Computed values

In3SbTe2 (space group P-3m1), (10-10) surface, 14.9 Å film
functional: PBEsol
density of electronic states g(E) within roughly 0.2 eV on either side of the Fermi level: 0.369 states/eV per atom

LaYSbO₂ (space group #107)
functional: HSE06
density of electronic states g(E) within roughly 0.2 eV on either side of the Fermi level: 0.133 states/eV per atom